formula & symmetry & method & incompressibility [GPa] & experimental value \\
\hline
Ca4Al6WO16 & I-43m & HSEsol & 92 & Ca4Al6WO16 (sodalite type): bulk modulus = 59 GPa \\